Simulation summary

Compound  Case  Functional  Remark  Height above the adsorbate-free surface's top heavy atom [Å]
F-terminated m-HfO2(-111) (18.3 F nm⁻²)  C atom (bonded to O and Co; C-O 1.17 Å, C-Co 1.72 Å) of intact adsorbed dicobalt hexacarbonyl tert-butylacetylene, at a coverage of 0.76/nm²  r2SCAN+rVV10  the surface is metastable, as it has a lower form; a bond of the surface opens  1.0
bare RuAl(110)  O atom (bonded to C; O-C 1.18 Å; one of 2 alike) of intact adsorbed dicobalt hexacarbonyl tert-butylacetylene, coverage 1.00 per nm²  r2SCAN+rVV10  partly dissociated, with a bond stretched by over 18%; at best metastable, as a reacted form is lower  2.8
clean GaN(10-10) slab  F atom (in F5W; bonded to W; F-W 1.83 Å; one of 3 alike) of the adsorbed product of the step WF6 → WF5* + F*, at a coverage of 1.01/nm²  r2SCAN+rVV10  the product may have lower forms  2.5
Si(100)-(2×1), with one F on each dimer atom  F atom (in C4F5; bonded to C; F-C 1.35 Å) of reacted hexafluorobutadiene (split into C4F5 (on Si) and F (on Si)), coverage 0.85 per nm²  r2SCAN+rVV10  other products may be lower  0.9
hydroxylated (001) surface of anatase TiO2 with 4.7 terminal OH groups per nm²  O atom (in ClMoO2; bonded to Mo, and to Ti of the surface) of the adsorbed product of the step O-H* + MoO2Cl2 → O-MoO2Cl* + HCl, at a coverage of 0.78/nm²  r2SCAN+rVV10  the real surface's full reconstruction is left out; the product may have lower forms  0.4
bare Ge(100), with buckled dimers (p(2×2))  O atom (bonded to C; O-C 1.16 Å) of intact adsorbed dicobalt hexacarbonyl tert-butylacetylene, coverage 0.78 per nm²  r2SCAN+rVV10  partly dissociated, with a bond stretched by over 18%  4.9
Co(0001) (clean surface)  F atom (in F5W; bonded to W, and to Co of the surface; F-W 2.01 Å, F-surface Co 2.09 Å; one of 2 alike) of the adsorbed product of the step WF6 → WF5* + F*, at a coverage of 1.19/nm²  r2SCAN+rVV10  the product may have lower forms  2.1
bare (0001) β-Si3N4  F atom (bonded to C; F-C 1.30 Å; one of 2 alike) of intact adsorbed hexafluorobutadiene, at a coverage of 0.67/nm²  r2SCAN+rVV10  the surface is metastable, as it has a lower form; at best metastable, as a reacted form is lower  4.1